| Formula | Method | d(Ca-N), centre to ligand [Å] | Partial charge on the central Ca from IAO population analysis [e] | QTAIM charge on the central Ca [e] |
|---|---|---|---|---|
| gaseous Ca(NMe2)2 | PBE0-D3(BJ) | 2.145 | 1.87 | 1.55 |